Simulation summary

[r²SCAN] SiO₂/Si(001), Si dangling bond (backed by three Si, a model of the Pb1 centre) with added CH3 near the interface, 0.7 Å into the Si from interface 2 (remark: one site in one model; the site was built around H, so may be tight; a lower structure may be missing; not checked against measurements): passivation reaction energy (negative if exothermic) exchanging atoms with graphite and H2 molecules (Fermi level at mid-gap of Si) = -1.72 eV, CH₄ passivation energy E_pass with 1/2 H₂ evolved (E_F = E_v + E_g/2 of Si, exothermic if negative) = -0.48 eV